Task: estimate the DFT-r2SCAN result for YInN2 in No. 44 (remark: doubtful: it includes the strain energy of another functional's geometry).
Answer: energy of formation -0.93 eV/atom

Q: What does DFT-PBE give for WP2 in No. 36?
A: The energy of formation is -0.40 eV/atom.

Task: estimate the PET-OMat-S (machine-learned potential) result for TaZn2 in No. 65.
Answer: energy of formation -0.05 eV/atom

Task: estimate the DFT-PBE result for V2Se8I in I422.
Answer: energy of formation -0.46 eV/atom

Task: estimate the MACE-MPA-0 (machine-learned potential) result for VIrSi2 in No. 26.
Answer: energy of formation -0.37 eV/atom

Q: What does DFT-PBE give for SnSSe in No. 74?
A: The energy of formation is -0.34 eV/atom.

Q: What does DFT-PBE give for Ti3Sb in No. 223?
A: The energy of formation is -0.38 eV/atom.

Task: estimate the SevenNet-l3i5 (machine-learned potential) result for A-Gd2O3.
Answer: energy of formation -3.44 eV/atom
When Gd2O3 (Ia-3) is measured, the formation enthalpy is -434 kcal/mol.